Q: What does GGA-PBE give for Zn3CdSSeTe2 (Pmm2)?
A: The hole effective mass m_h* harmonically averaged over directions is 0.189 m_0, the VRH shear modulus G is 21.71 GPa, the isotropic Young's modulus in the Voigt–Reuss–Hill (VRH) scheme is 56.65 GPa, the largest normal-mode wavenumber at the simulation cell's Brillouin-zone center is 256.7 cm^-1, the enthalpy of mixing ΔH_mix from the Pmm2 end members Cd4SSeTe2 and Zn4SSeTe2 is 6.769 meV atom⁻¹ and the ν_VRH is 0.305.

Task: estimate the GGA-PBEsol result for orthorhombic In3GaP4 (Amm2, #38).
Answer: E_form -0.23 eV/atom